Computed values

1. gas-phase dissociative attachment (e + CH3CCl3 → CH3⁻ + CCl3), parent molecule: 1,1,1-trichloroethane: r²SCAN-D4//ωB97X-D3(BJ) (remark: not checked against measurements) thermochemical threshold energy at 0 K 3.38 eV
2. reaction Ru(EtCp)2(g) → Ru(s) + 19/2 C(s) + 9/2 CH4(g): optB88-vdW//rev-vdW-DF2 (remark: this method missed its lab check, putting depositions too far uphill) electronic reaction energy -4.96 eV, reaction free energy with each gas at 1 bar (200 °C) -7.26 eV, reaction free energy with each gas at 1 bar (300 °C) -7.68 eV, reaction free energy with each gas at 1 bar (400 °C) -8.08 eV
3. Ni/W2N(001) (single adatom, clean surface, tetragonal β-Mo2N structure type), unreacted with the surface: GGA-PBEsol (remark: the same calculation in r2SCAN+rVV10 missed its lab check; rests on an intact structure that is metastable against reacting with the surface; the surface is metastable, as it has a lower form) binding energy against the free atom (positive if bound) 5.24 eV
4. SrO/BaO superlattice (rock salt, (001) orientation), 2 and 1 cation planes in turn, stress-free, space group I4/mmm: r²SCAN+rVV10 (remark: not checked against measurements) calculated band gap 2.61 eV
5. gaseous Hf(OSiH2OSiH2OH)(CH3)2Cp: ωB97X-D3(BJ) dipole moment 2.72 D
6. W at the Cu Σ3 (111)[1-10] symmetric tilt GB (fcc), substituting for Cu on the boundary plane, one solute atom per 0.66 nm²: r²SCAN (remark: this method missed its lab check) segregation energy from a substitutional site in bulk Cu (negative if bound) 0.05 eV
7. AlN(0001) slab with three F adatoms per four first-layer Al atoms, surface Al atom (bonded to 3 N and 2 F; 1.7 Å below the adsorbate-free surface's top heavy atom) beside reacted SiCl4 (split into Cl3Si (on F) and Cl (on Al)), coverage 1.00 per nm²: r²SCAN on r²SCAN+rVV10 geometries (remark: the slab has an unscreened polarization field; other products may be lower) Bader charge of Al (ground state) 2.45 e, Bader charge of Al (with the core hole, counting its charge) 2.73 e
8. clean TiN(100) surface, reaction Hf(OiPr)4 → C12H27HfO4* + H* (by C-H scission, with the H going to the surface's N; Hf(OiPr)4 = tetraisopropoxohafnium), 1.78 nm² cell: optB88-vdW//r²SCAN+rVV10 (remark: r2SCAN+rVV10 missed its lab check on barriers) activation barrier (from the adsorbed state) 1.36 eV, transition-state energy (relative to the separated reactants) -2.48 eV
9. amorphous InGaZnO4, O atom (neighbours Ga at 1.86 Å (which has 4 O), Zn at 1.93 Å (4 O), In at 2.11 Å (5 O)), defect-free, quenched sample 8, 1 eV broadening, energy scale calibrated to ZnO's measured peak: LAK with a full core hole on r²SCAN geometries (remark: not checked against measurements; a learned potential made the glass) peak cross-section of the O K-edge absorption (1st of 3 peaks) 0.76 Mb, peak cross-section of the O K-edge absorption (2nd of 3 peaks) 0.85 Mb, peak cross-section of the O K-edge absorption (3rd of 3 peaks) 0.54 Mb
10. slab of Ge(110) whose top-layer atoms are each capped with one H, etch step (*Ge)(*GeH)2GeH + H2(g) → (*Ge)(*GeH)GeH2 + *GeH2 (H2 breaking the Ge-Ge chain bond), 1.36 nm² cell: transition-state theory on rev-vdW-DF2//r²SCAN+rVV10 (remark: r2SCAN+rVV10 missed its lab check on barriers) log10 of the rate of crossing the barrier in s⁻¹ (from the gas at 1 Torr, per free site, 25 °C) -40.0, log10 of the rate of crossing the barrier in s⁻¹ (from the gas at 1 Torr, per free site, 250 °C) -20.6, log10 of the rate of crossing the barrier in s⁻¹ (from the gas at 1 Torr, per free site, 600 °C) -10.3
11. wz-AlN with a cation-site Cr concentration of 16.7%, stress-free, one quasi-random Al40Cr8N48 cell, single domain: HSE06 (remark: the same calculation in r2SCAN+rVV10 missed its lab check; uncertain, as one strain is very soft) piezoelectric constant d33 11.7 pm/V, piezoelectric constant d31 -4.2 pm/V, piezoelectric constant d15 -1.0 pm/V
12. a-HfO2/a-SiO2 interface with a nearby oxygen vacancy, 5.5 Å into the amorphous HfO2 from interface 1, at a site bonded to 3 Hf, Fermi level at the VBM of amorphous HfO2, against O2 molecules: HISS (remark: one site in one model; a lower structure may be missing; not checked against measurements) formation energy (charge +2) -2.48 eV
13. amorphous Al2SiO5, reaction Si-O + HF → Si-F + H-O of one molecule with one Si-O bond, at one 1.64 Å bond picked as typical, with the attacked Si bonded to 4 O, and the leaving O to 1 Si and 1 Al at an angle of 129° to the bond: PBE0-D3(BJ) on r²SCAN+rVV10 geometries (remark: a learned potential made the glass) calculated gap of the cell at Γ (before the molecule comes) 6.47 eV
14. the gas-phase dissociative ionization e⁻ + GeH3(NEt2) → GeH2(NEt2) + H⁺ + 2 e⁻: B2GP-PLYP-D3(BJ)//ωB97X-D3(BJ) (remark: not checked against measurements) thermochemical threshold energy at 0 K 16.85 eV
15. amorphous In-Ga oxide (In:Ga = 3:1), O atom (bonded to 2 In and 1 Ga; 1.70 Å from the defect) at an O vacancy holding two H (charge +2; as one H on metal and a hydroxyl; the missing O was bonded to 1 In and 2 Ga; nearest metals Ga at 1.7 Å, Ga at 2.2 Å, In at 2.4 Å, In at 3.2 Å and Ga at 3.4 Å): LAK on r²SCAN geometries (remark: such values missed their lab check; a learned potential made the glass; includes a lasting rearrangement of the glass; the sign means little, as η is near 1) quadrupole coupling C_Q of ¹⁷O 2.30 MHz
16. rock salt AlN with Zn on 6.25% of the cation sites and W on 2.08% of the cation sites, stress-free, one quasi-random Al44Zn3WN48 cell: HSE06 on r²SCAN+rVV10 geometries (remark: not checked against measurements) highest filled level relative to the wurtzite phase's (aligned at the anions) 0.46 eV, lowest empty level relative to the wurtzite phase's (aligned at the anions) 0.00 eV
17. gas-phase silylation reaction SnCl4 + SiH4 → Sn(SiH3)Cl3 + HCl: CCSD(T)//ωB97X-D3(BJ) (remark: not checked against measurements; its basis overbinds saddles with such heavy atoms, so the barrier is probably too low) activation enthalpy at 298 K (from separated reactants, singlet path) 205.2 kJ/mol
18. bare Ru(0001) versus amorphous SiO2 with 4.1 OH per nm², initial uptake of HfCl4 after the inhibitor butanal (100 Pa; a full layer wherever it stays), precursor at 10 Pa: transition-state theory on optB88-vdW//r²SCAN+rVV10 (no better than guessing on published processes) (remark: r2SCAN+rVV10 missed its lab check on sticking probabilities; first steps on ideal surfaces, not a film's selectivity; one patch of a glass that a learned potential made; the slab has a lower form; this approach missed its lab check on selectivity; uptake on Ru(0001) is rough) log10 of the uptake rate on Ru(0001) over that on SiO2 (150 °C) -0.2, log10 of the uptake rate on Ru(0001) over that on SiO2 (250 °C) -0.7, log10 of the uptake rate on Ru(0001) over that on SiO2 (350 °C) -1.1
19. Si(111), H-capped at every top Si atom, with Br in place of 0.9 H per nm², removal of one surface atom as SiBr(g), 1.15 nm² cell: RPBE//r²SCAN+rVV10 (remark: not checked against measurements; an upper bound) removal energy (at the easiest site found, with any ligands taken from the surface) 5.19 eV
20. unsupported (110) thin film of I41/amd anatase TiO2 with a thickness of 10 metal-atom layers, bare: r²SCAN on r²SCAN+rVV10 geometries (remark: not checked against measurements; these methods wrongly put other TiO2 phases below rutile) energy relative to the bulk rutile (P42/mnm) phase 377.0 meV per cation, energy of the crystal that it was cut from relative to the bulk rutile (P42/mnm) phase -42.5 meV per cation
21. protolytic equilibrium [Sb(C2O4)(OH)(H2O)] ⇌ [Sb(C2O4)(OH)2]⁻ + H⁺ in aqueous medium, ligand, in any protonation state: oxalate: ωB97M-V/SMD//B3LYP-D4 with no outer waters and a literature proton hydration energy (remark: this method missed its lab check; the method's mean absolute error on like measurements is 4.1 log units) pKa at 25 °C 0.9, standard Gibbs energy of reaction at 25 °C 5.0 kJ/mol
22. polar orthorhombic (Pca21) ZrO2 with Ba on 3.12% of the cation sites and compensating vacancies on 1.56% of the O sites, (111) film at +1% biaxial strain, one quasi-random Zr31BaO63 cell: r²SCAN+rVV10 mean Bader charge of Ba 1.53 e, mean Bader charge of Zr 2.69 e, mean Bader charge of O -1.34 e
23. GaAs (F-43m), recoiling As atom, bonded to 4 Ga, 144-atom cell at 0 K, kicked about 3° off [110], 33° from pointing at a bonded neighbour, on a line that passes 0.2 Å from the As atom 4.0 Å ahead: r²SCAN molecular dynamics (remark: not checked against measurements; from the kinematics of one head-on collision with a free atom) minimum Xe ion energy to give the threshold recoil (for any lasting damage) 28.1 eV, minimum electron energy to give the threshold recoil (for any lasting damage) 570 keV
24. B + Ti system (two neutral atoms in free space), lowest electronic state found: scalar-relativistic r²SCAN highest occupied orbital energy (1.4 Å apart) -3.90 eV, highest occupied orbital energy (1.5 Å apart) -3.83 eV, highest occupied orbital energy (1.6 Å apart) -3.90 eV
25. Mo-doped SnO2 (P42/mnm, 4.17% of Sn sites substituted, 1.1×10²¹ cm⁻³), periodic array of neutral dopants, at the undoped r2SCAN lattice, no spin-orbit coupling: LAK on r²SCAN geometries (remark: not checked against measurements) mean energy of the lowest minority-spin Mo d level in the conduction band (above the valence band edge) 4.09 eV, bottom of the lowest minority-spin Mo d level in the conduction band (above the valence band edge) 3.92 eV, top of the lowest minority-spin Mo d level in the conduction band (above the valence band edge) 4.17 eV, filling of the lowest minority-spin Mo d level in the conduction band 0.0 %, share on Mo of the lowest minority-spin Mo d level in the conduction band 74 %
26. amorphous In2O3, O atom (bonded to 3 In; to 4 In without the defect; 2.58 Å from the defect) at an O vacancy holding one H (charge +1; as H on metal; the missing O was bonded to 4 In; nearest metals In at 1.8 Å, In at 2.6 Å, In at 2.6 Å, In at 3.6 Å and In at 3.6 Å): LAK on r²SCAN geometries (remark: such values missed their lab check; a learned potential made the glass; includes a lasting rearrangement of the glass; the sign means little, as η is near 1) quadrupole coupling C_Q of ¹⁷O -3.42 MHz
27. OH-terminated m-ZrO2(-111) (4.5 bridging OH nm⁻²), Si atom (in C4H12NSi; bonded to 2 H and N, and to O of the surface) of the adsorbed product of the step O-H* + SiH2(NEt2)2 → O-SiH2(NEt2)* + HNEt2, coverage 0.75 per nm²: PBEsol ΔSCF on r²SCAN+rVV10 geometries (remark: its lab check passed, but had no case like this; the product may have lower forms) core-level Si 2p3/2 binding energy (from the vacuum level of the adsorbate-free surface, calibrated to one measured line) 106.01 eV
28. polar orthorhombic (Pca21) HfO2 with Al on 6.25% of the cation sites and Ta on 6.25% of the cation sites, (001) film at 0% biaxial strain, one quasi-random Hf28Al2Ta2O64 cell: r²SCAN+rVV10 mean Born effective charge of Al 3.43 e, mean Born effective charge of Hf 5.19 e, mean Born effective charge of Ta 6.13 e, mean Born effective charge of O -2.57 e
29. reorganized amorphous HfO2 surface with fluorine after HF adsorption to a coverage of 6.7 nm⁻², removal of one surface atom as H2O(g), 1.20 nm² cell: RPBE//r²SCAN+rVV10 (remark: not checked against measurements; a rebuilt layer, which a real surface needn't reach; an upper bound; one patch of a glass that a learned potential made) removal energy (at the easiest site found, with any ligands taken from the surface) 0.26 eV
30. the aqueous cleavage of the Si-Si bond of SiH-Si across the dimer of a nine-atom cage cut from Si(100) and capped with H (a cluster model of silicon) by F⁻, 3 further explicit waters, etchant at 1 mol/L, associative path: ωB97M-V/SMD//B3LYP-D4 (remark: this method missed its lab check; the change with temperature is unreliable) Gibbs energy barrier at 80 °C (largest rise from the reactants or any minimum reached first) 94.0 kJ/mol, log10 of the Eyring rate per bond in s⁻¹ (80 °C, 1 mol/L of etchant) -1.0
31. reaction Ru(chd)* → Ru(cyclo[CH2CHCHCHCHCH])* + H* on Al-terminated RuAl(100), chd: 1,3-cyclohexadiene: rev-vdW-DF2 (remark: this method missed its lab check; the barrier may be too low, as DFT didn't follow the whole path) activation barrier from the adsorbed reactant 0.57 eV
32. gaseous Ti2(OiPr)4Cl4, from the crystal with space group P21/c, 2 formula units per primitive cell: rev-vdW-DF2 dipole moment 0.00 D, lowest harmonic wavenumber 11 cm-1, mean Ti-Cl bond length 2.256 Å, mean Ti-O bond length 1.941 Å, mean bridged Ti-Ti distance 3.250 Å